First-principles data

Calculations on the (101) Fe₃Al₄Si surface [No. 15] with DFT (r2SCAN) yield a workfunction of 4.42 eV.